Simulation summary

## tetragonal CrSb2Ti5 (I4/mcm)
r²SCAN results
intraband plasma frequency: 2.21 eV
Fermi velocity vF (rms): 2.10 ×10⁵ m/s
ρ0λ product: 23.8 ×10⁻¹⁶ Ω m²
lowest Drude plasma frequency: 1.75 eV
ωp,max: 2.92 eV
best-axis ρλ: 13.9 ×10⁻¹⁶ Ω m²

## vendidaite (Al2(SO4)(OH)3Cl·6H2O)
r2SCAN+rVV10 results
C46: 6.5 GPa

## rhombohedral Br6RbScTl2 (R-3)
r²SCAN results
Eg (r2SCAN, no SOC): 3.39 eV

## monoclinic Ag5Cl5F2 (C2/m)
r²SCAN results
shortest Ag–F bond length: 2.30 Å
shortest Ag–Cl bond length: 2.50 Å